Calculated properties

orthorhombic BaO3 (Aea2), under an applied pressure of 5 GPa
functional: HLE16
computed energy gap: 3.5 eV